Simulation summary

BaCaMgWO₆ (#1) | DFT (r2SCAN) | volume: 13 Å³ per atom
K₃Co₂TaN₄ (#2) | DFT (r2SCAN) | formation energy: -0.4 eV per atom
Ag2SiAs2 (I-42d) | r²SCAN+rVV10 | volume: 20 Å³ per atom
Mg₃Ga₁₀As₁₂ (#156), interstitial hydrogen atom | DFT (r2SCAN) | binding energy of one added H atom: -0.87 eV | volume that one added H atom takes up: -7.3 Å³ | change of the cell's net moment with one H atom added: 0.00 μB
MoGa₂ (#63) | r²SCAN+rVV10 | bulk modulus: 169 GPa
Ti3VO6 (R3), neutral O vacancy | DFT (r2SCAN) | change of the net moment by a vacancy: 0.00 μB
Ca15Ti15Tc2O48 (P1) | DFT (r2SCAN) (remark: the magnetic order is undecided) | largest atomic moment: 3.29 μB | magnetisation: 0.03 T | lead of parallel spins over the best other order: -4 meV per magnetic atom
Sr₂Nb₂SiO₇ (#29), interstitial hydrogen atom | a hydrogen-like model (on r²SCAN's band mass) (remark: a hydrogen-like estimate) | defect's acceptor level, above the valence-band top: 0.07 eV | defect's deepest level, from the nearer band edge: 0.07 eV
LuGe (#189) | DFT (r2SCAN) | formation energy: -0.8 eV per atom
Li₈PbHg₄Sn₃Te₁₆ (#115) | r²SCAN+rVV10 | density: 5.54 g/cm³ | energy above competing phases: 38 meV/atom | cohesive energy: 2.70 eV/atom
CdZnGe₂As₄ (#82), neutral vacancy on the cadmium sublattice, Cd-rich | DFT (r2SCAN) | formation energy: 2.0 eV
Ta₃W₂AuSb (#65) | DFT (r2SCAN) | magnetic moment: 0.0 μB per atom
cubic SnWO₄ | hybrid DFT (HSE06) | calculated least direct gap: 4.75 eV; vs expt.: optical gap = 2.91 eV (β, powder, microcubes)
ordered Ge₀.₇₅Si₀.₂₅(0001) (#156) | r²SCAN+rVV10 (remark: may be polar) | surface energy: 1.6 J/m²
BaTb₂Rh₃Ir₃(0001) (#164) | DFT (r2SCAN) | work function: 2.2 eV
Sr4In (Pbcm) | DFT (r2SCAN) | volume: 48 Å³ per atom
Hf9AlSi4 (I4/mcm) | DFT (r2SCAN) | formation energy: -0.7 eV per atom
Ca₄IrIn (#216) | DFT (r2SCAN) | shear modulus: 15 GPa | Young's modulus: 41 GPa
W2B (P3221) | DFT (r2SCAN) | bulk modulus: 346 GPa
BaNb₂O₄ (#35) | r²SCANh | calculated band gap: 1.3 eV
VO[BO₂F(OH)] (#2) | r²SCAN+U+rVV10 | volume: 11 Å³ per atom
FeGa₂Ge (#102) | r²SCAN+rVV10 | volume: 15 Å³ per atom
ordered In₁.₅Ga₀.₅O₃ (#146) | hybrid DFT (HSE06) | calculated band gap: 3.1 eV
CuZnScO₃ (#160) | the study of doping limits (r²SCAN, against HSE06's band edges) | p-type doping limit above the valence-band top: -0.04 eV | n-type doping limit below the conduction-band bottom: 1.37 eV